Computed values

hexagonal TiS (No. 187), -2% strain applied along the [0001] axis by GGA-PBEsol (remark: without LO-TO splitting) => highest Γ-point phonon frequency 398 1/cm
Si3C5 (P-43m) by r²SCAN => lowest zone-centre optic mode frequency (negative when imaginary) 395.0 1/cm
tetragonal SrAl₂PbO₆ (No. 123) by SevenNet-l3i5 (machine-learned potential) (remark: without LO-TO splitting) => highest Γ-point phonon frequency 648 1/cm
rhombohedral AgInS₂ (No. 166), in the AgBiS₂ lattice by PBE+D3(BJ) (remark: doubtful) => electronic DOS in a window of about ±0.2 eV centered on the Fermi energy 0.129 states/eV per atom
hexagonal CaMg₁₄Ta (No. 187) by GGA-PBEsol => formation energy from the elements 0.13 eV per atom
trigonal ordered Ge₀.₅SiSn₀.₅C (No. 156) by GGA-PBEsol => length of lattice vector a 3.492 Å, lattice parameter c 17.60 Å, density ρ 4.851 g/cc, ⟨d_NN⟩ 2.087 Å, d_min(C–first shell) 1.882 Å, d_max from C to its first coordination shell 2.203 Å
monoclinic Bi₄O₃S₃ (No. 10) by DFT-LDA (remark: doubtful: it includes the strain energy of another functional's geometry) => formation energy from the elements -0.72 eV per atom
Ba2PbSnO6 (Fm-3m), at 6 GPa by revTPSS (remark: doubtful: so small a gap may close between the k-points) => calculated band gap 0.04 eV
orthorhombic TaReMo₂P₄ (No. 25) by AM05 => calculated band gap 0.00 eV
SrPb2Zr3O9 (Amm2), on the lattice of CaPb2Zr3O9 by GGA-PBEsol => ⟨d_NN⟩ 2.110 Å, average distance from the Sr site to its 5 nearest neighbors 2.661 Å
orthorhombic HFeS₂ (No. 63) by GGA-PBEsol (remark: doubtful) => mean atomic volume 13.4 Å3/atom
trigonal ScBN₂ (No. 164) by rev-vdW-DF2 => mean atomic volume 9.9 Å3/atom
tetragonal Sr₂HfPbO₆ (No. 87), in the Sr₂HfSnO₆ lattice by r²SCAN (remark: doubtful) => direction-averaged hole mass m_h (harmonic mean) 1.129 m0
Rb2PbO3 (Cmcm), +0.8% uniaxial strain along [100] by GGA-PBEsol => E_strained − E_unstrained 0.167 meV atom⁻¹, σ (uniaxial, tension positive) 0.456 GPa
orthorhombic TeMoO₆ (No. 25), in the WMoO₆ lattice by GGA-PBEsol (remark: doubtful) => electronic DOS in a window of about ±0.2 eV centered on the Fermi energy 0.096 states/eV per atom
SnO, sheet by GGA-PBE => length of lattice vector a 3.846 Å, ⟨d_NN⟩ 2.255 Å, vertical distance between the top and bottom atoms 2.356 Å